- ordered In<sub>0.5</sub>Ga<sub>0.25</sub>Al<sub>0.25</sub>Sb (P-4m2): DFT (r2SCAN) lattice parameter a 4.499 Å, lattice parameter c 12.69 Å
- In<sub>2</sub>GaTeSe<sub>2</sub> (P3m1), point defect Si<sub>Ga</sub> (next to 1 In and 3 Se), 25% Si: r2SCAN+D3(BJ) lattice parameter a 4.060 Å, lattice parameter c 25.11 Å, average nearest-neighbor distance at the 4-coordinate dopant site 2.504 Å, ΔV/V (per-atom volumes) 0.341 %
- CuPd<sub>6</sub>AuSn<sub>4</sub> (P-3m1), point defect Ag<sub>Au</sub>, 1 in 4: DFT (r2SCAN) lattice parameter a 4.548 Å, lattice parameter c 11.30 Å, average nearest-neighbor distance at the 14-coordinate dopant site 2.989 Å, ΔV/V (per-atom volumes) 0.018 %
- Sr6AgCu (P-31c), Pd substituting for Ag, 1 in 4: DFT (r2SCAN) lattice parameter a 7.615 Å, lattice parameter c 14.51 Å, average nearest-neighbor distance at the 6-coordinate dopant site 3.042 Å, ΔV/V (per-atom volumes) -1.055 %
- Cs2ZnS2 (Ibam): DFT (r2SCAN) lattice parameter a 7.273 Å, b lattice parameter 13.92 Å, lattice parameter c 6.389 Å
- Al<sub>6</sub>As<sub>5</sub>Sb (P-4m2), point defect Sn<sub>Al</sub> (site 3 of 3), 1 in 12: DFT (r2SCAN) lattice parameter a 4.102 Å, lattice parameter c 17.41 Å, average nearest-neighbor distance at the 4-coordinate dopant site 2.747 Å, ΔV/V (per-atom volumes) 2.103 %
- double perovskite MgLa<sub>2</sub>GeO<sub>6</sub>, point defect Te<sub>Mg</sub>, 1 in 4: hybrid DFT (HSE06) lattice parameter a 5.671 Å, lattice parameter c 13.15 Å, average nearest-neighbor distance at the 6-coordinate dopant site 2.326 Å, ΔV/V (per-atom volumes) 4.598 %
- Rb<sub>3</sub>K<sub>2</sub>AgSb<sub>2</sub> (R-3m): DFT (r2SCAN) lattice parameter a 6.104 Å, lattice parameter c 29.30 Å, theoretical density 3.615 g cm⁻³, average nearest-neighbor distance 3.296 Å, shortest interatomic distance 2.680 Å
- TaSiC<sub>2</sub> (P-4m2), point defect Nb<sub>Ta</sub>, 1 in 8: DFT (r2SCAN) lattice parameter a 3.231 Å, lattice parameter c 9.368 Å, average nearest-neighbor distance at the 4-coordinate dopant site 2.084 Å, ΔV/V (per-atom volumes) 0.055 %
- Fe<sub>11</sub>Ge<sub>5</sub> (Pm-3m): DFT (r2SCAN) lattice parameter a 5.796 Å
- MgV<sub>2</sub>O<sub>4</sub> (I4<sub>1</sub>/amd), point defect W<sub>V</sub>, 1 in 8: DFT (r2SCAN) lattice parameter a 5.935 Å, lattice parameter c 8.519 Å, average nearest-neighbor distance at the 6-coordinate dopant site 2.013 Å, ΔV/V (per-atom volumes) 1.972 %
- Ni<sub>5</sub>Cu<sub>4</sub> (I4/mmm): DFT (PBEsol) lattice parameter a 7.452 Å, lattice parameter c 3.479 Å, theoretical density 9.413 g cm⁻³, average nearest-neighbor distance 2.462 Å, mean interatomic distance between copper and its 12 nearest neighbouring atoms 2.483 Å
- bismuth triselenide (P-3m1): HSE06+D3 lattice parameter a 4.127 Å, lattice parameter c 10.11 Å, theoretical density 7.294 g cm⁻³, average nearest-neighbor distance 2.883 Å, mean interatomic distance between bismuth and its 6 nearest neighbouring atoms 2.952 Å [experiment: Bi2Se3 (R-3m): density 7.51 g/cm³ (298 K)]
- Ta<sub>2</sub>NbB<sub>6</sub> (P-31m): DFT (r2SCAN) lattice parameter a 5.355 Å, lattice parameter c 3.317 Å
- Sc<sub>4</sub>ZrRh (C2/m): DFT (r2SCAN) lattice parameter a 11.02 Å, b lattice parameter 3.352 Å, lattice parameter c 7.561 Å, theoretical density 4.761 g cm⁻³, average nearest-neighbor distance 2.823 Å, β (conventional cell) 110.9 deg
- In<sub>7</sub>P<sub>6</sub>As (R3m): DFT (r2SCAN) lattice parameter a 4.198 Å, lattice parameter c 71.95 Å
- K<sub>2</sub>HN<sub>3</sub>C<sub>3</sub>O<sub>3</sub> (Cmcm), point defect As<sub>C</sub> (site 2 of 2), 1 in 6: hybrid DFT (HSE06) lattice parameter a 13.65 Å, b lattice parameter 6.684 Å, lattice parameter c 7.270 Å, average nearest-neighbor distance at the 3-coordinate dopant site 1.761 Å, ΔV/V (per-atom volumes) 7.563 %
- MgPd<sub>3</sub>In<sub>3</sub> (R-3m): DFT (r2SCAN) lattice parameter a 9.114 Å, lattice parameter c 5.553 Å
- Sc2InGa2N5 (C2/m): DFT (r2SCAN) lattice parameter a 9.784 Å, b lattice parameter 4.508 Å, lattice parameter c 6.960 Å, theoretical density 6.263 g cm⁻³, average nearest-neighbor distance 2.125 Å, β (conventional cell) 134.3 deg
- Ag<sub>19</sub>PdCu<sub>12</sub> (R3m): DFT (r2SCAN) lattice parameter a 5.614 Å, lattice parameter c 53.31 Å
- Zn<sub>2</sub>HfO<sub>4</sub> (C2/m), point defect Sb<sub>Zn</sub>, 1 in 10: DFT (r2SCAN) lattice parameter a 11.60 Å, b lattice parameter 3.247 Å, lattice parameter c 5.060 Å, average nearest-neighbor distance at the 4-coordinate dopant site 2.284 Å, ΔV/V (per-atom volumes) 1.764 %
- alpha-disodium dichromate (P-1), point defect S<sub>O</sub> (site 1 of 7), 1 in 28: hybrid DFT (HSE06) lattice parameter a 7.332 Å, b lattice parameter 6.989 Å, lattice parameter c 7.582 Å, mean distance between the dopant and the closest atom 2.038 Å, ΔV/V (per-atom volumes) 5.118 %
- Ag<sub>2</sub>In (Pnma): DFT (r2SCAN) lattice parameter a 6.010 Å, b lattice parameter 4.241 Å, lattice parameter c 8.882 Å, theoretical density 9.700 g cm⁻³, average nearest-neighbor distance 2.932 Å, shortest interatomic distance 2.920 Å
- ordered Sn<sub>0.125</sub>Ge<sub>0.6875</sub>Si<sub>0.1875</sub> (Pm), point defect Al<sub>Ge</sub> (site 7 of 11), 1 in 22: DFT (r2SCAN) lattice parameter a 7.053 Å, b lattice parameter 4.051 Å, lattice parameter c 13.51 Å, average nearest-neighbor distance at the 4-coordinate dopant site 2.488 Å, ΔV/V (per-atom volumes) 0.253 %